Calculated properties

DFT (LDA) predicts that the (101) surface of MnFe (P4/mmm) (5.9 Å film) (remark: doubtful) has a density of states within about 0.2 eV of the Fermi energy of 2.151 states/eV per atom. DFT-PBE predicts that the (110) surface of MnNiAs (F-43m) (10.0 Å film) has a density of states within about 0.2 eV of the Fermi energy of 0.386 states/eV per atom and a highest spin moment of any atom of 3.657 Bohr magnetons. PW91 predicts that ZrHfSi2 (P2_1/m, monoclinic) has a density of states within about 0.2 eV of the Fermi energy of 0.243 states/eV per atom. optB88-vdW gives the alpha-bismuth (11-20) surface (slab thickness = 9.2 Å) (remark: doubtful) a density of states within about 0.2 eV of the Fermi energy of 0.206 states/eV per atom.